First-principles data

Formula & Symmetry & Theory & Result \\
\hline
Y3InSe6 & Cmc21 & r2SCAN+rVV10 & computed least direct gap 2.02 eV \\
NaNbSe2 & P63/mmc & HSE06 & computed least direct gap 1.57 eV; computed band gap with spin-orbit coupling 0.99 eV \\
ZrBa2Se4 & P42/ncm, No. 138 & HSE06 & computed least direct gap 1.21 eV; computed band gap with spin-orbit coupling 1.08 eV \\
AlCd2LiTe4 & Pmn21, No. 31 & HSE06+D3 & computed least direct gap 2.63 eV; computed band gap with spin-orbit coupling 2.35 eV; density 5.21 g/cm³; energy above competing phases 3 meV/atom \\
Hf3B4O12 & I-43d, No. 220 & HSE06 & computed least direct gap 6.76 eV \\
Pt2Se3S & P-3m1 & HSE06 & computed least direct gap 0.85 eV; computed band gap with spin-orbit coupling 0.36 eV \\
half-Heusler PtHfGe & F-43m, No. 216 & r2SCANh & computed least direct gap 2.12 eV; computed band gap with spin-orbit coupling 1.56 eV; density 12.90 g/cm³; energy above competing phases -278 meV/atom \\
BiSb3S6 & P21/m & HSE06 & computed least direct gap 1.51 eV \\